HfIrSi [#62] by vdW-DF3-opt2 -> computed VBM–CBM gap 0.00 eV; vs lab value: band gap = 0 eV (C37 (Co2Si type), a metal, no gap)